At the TM level, a neutral aluminum self-interstitial (Al_{i}) in trigonal LuAuAl [P31m] (27-site supercell) shows a density of states within about 0.4 eV of the Fermi level of 0.354 states/eV per atom.
According to TM, trigonal WMo2VS8 [P3m1] has a density of states within about 0.4 eV of the Fermi level of 0.135 states/eV per atom, a spin polarisation near the Fermi level of -30.30 % and a largest spin moment on one atom of 0.802 μB.